First-principles data

Pnma BaH2(011) on P42/mnm MgF2(110) / r2SCAN+rVV10 / separation work 1.08 J m⁻² / shortest interfacial contact distance 1.82 Å / interface dipole potential -1.40 eV
Cmcm CrB(010) on P-4m2 InGaP2(100) [zincblende (110)] / r2SCAN+rVV10 (remark: this method failed a lab check: work of separation) / separation work 2.88 J m⁻²
Fm-3m K2Se(110) on I-42d CuInS2(110) / r2SCAN+rVV10 / separation work 0.802 J m⁻² / shortest interfacial contact distance 2.62 Å / interface dipole potential -2.27 eV
BaTiF6(11-20) covered by TaN(10-10) (P-6m2) / r2SCAN+rVV10 (remark: this method failed a lab check: work of separation) / separation work 0.423 J m⁻²
YScO3(110) covered by La2Pd2O5(110) / r2SCAN+rVV10 / separation work 1.97 J m⁻² / shortest interfacial contact distance 2.19 Å / interface dipole potential -1.53 eV
cubic ZnS(111)A covered by YOF(0001) / r2SCAN+rVV10 / separation work 0.699 J m⁻² / shortest interfacial contact distance 2.16 Å / interface dipole potential -0.337 eV
P6/mmm BaAg5(11-21) on P6/mmm ScB2(11-20) / r2SCAN+rVV10 / separation work 2.16 J m⁻² / shortest interfacial contact distance 2.21 Å / contact potential difference Φ(BaAg5) − Φ(ScB2) -0.462 eV
Fd-3m ZrW2(111) on P63/mmc Ti(0001) / r2SCAN+rVV10 / separation work 5.82 J m⁻² / shortest interfacial contact distance 2.65 Å / contact potential difference Φ(ZrW2) − Φ(Ti) 0.517 eV
Sn(100)–Al-terminated 312 MAX-structured Ti3AlC2(0001) interface / r2SCAN+rVV10 / ideal work of separation (W_sep) 1.46 J m⁻² / min(W_sep, 2γ_metal) 1.19 J m⁻² / contact angle 0 degrees / interfacial separation 2.51 Å
P63/mmc Mo2GaC(0001) on Fm-3m MnS(100) / r2SCAN+rVV10 (remark: this method failed a lab check: work of separation) / separation work 2.41 J m⁻²
TiC(100) covered by ScGe(010) / r2SCAN+rVV10 / separation work 1.92 J m⁻² / shortest interfacial contact distance 2.01 Å / contact potential difference Φ(ScGe) − Φ(TiC) -1.66 eV
Nb2O5(001) covered by TiSe2(0001) / r2SCAN+rVV10 (remark: this method failed a lab check: work of separation) / separation work 0.224 J m⁻²
GaAs(110) covered by KBr(110) / r2SCAN+rVV10 / separation work 0.239 J m⁻² / shortest interfacial contact distance 2.56 Å / interface dipole potential -1.15 eV
BP(110) covered by LaScO3(100) / r2SCAN+rVV10 / separation work 1.81 J m⁻² / shortest interfacial contact distance 1.47 Å / interface dipole potential -2.12 eV
Rb2PtCl6(111) covered by Cs2PtCl6(111) / r2SCAN+rVV10 / separation work 0.363 J m⁻² / shortest interfacial contact distance 3.55 Å / interface dipole potential -0.243 eV
Cu2ZnSnSe4(100) covered by CoS2(100) / r2SCAN+rVV10 (remark: this method failed a lab check: work of separation) / separation work 0.626 J m⁻²
Cmcm ScGe2(010) on Pnma Ba3GeO(010) / r2SCAN+rVV10 (remark: this method failed a lab check: work of separation) / separation work 1.26 J m⁻²
BaI2(100) covered by TiAlN2(001) [rock salt (100)] / r2SCAN+rVV10 (remark: this method failed a lab check: work of separation) / separation work 0.448 J m⁻²
TaP(103) covered by hexagonal La(0001) / r2SCAN+rVV10 / separation work 2.86 J m⁻² / shortest interfacial contact distance 2.81 Å / contact potential difference Φ(La) − Φ(TaP) -1.56 eV
LiZnN(100) covered by SiO2(001) (P4_12_12), fit 2 / r2SCAN+rVV10 / separation work 3.07 J m⁻² / shortest interfacial contact distance 1.70 Å / interface dipole potential 3.76 eV
Immm CsS(011) on Pm-3m SrTiO3(110) / r2SCAN+rVV10 / separation work 0.434 J m⁻² / shortest interfacial contact distance 2.78 Å / interface dipole potential -1.93 eV
CaCN2(01-12) covered by PbTe(110) / r2SCAN+rVV10 / separation work 0.414 J m⁻² / shortest interfacial contact distance 2.62 Å / interface dipole potential 0.578 eV
Fm-3m Cs2PbCl6(100) on F-43m CuCl(100), fit 2 / r2SCAN+rVV10 / separation work 0.285 J m⁻² / shortest interfacial contact distance 2.23 Å / interface dipole potential -0.212 eV
Fd-3m YNi2(110) on Fm-3m Ir(111) / r2SCAN+rVV10 / separation work 4.54 J m⁻² / shortest interfacial contact distance 2.34 Å / contact potential difference Φ(YNi2) − Φ(Ir) -1.53 eV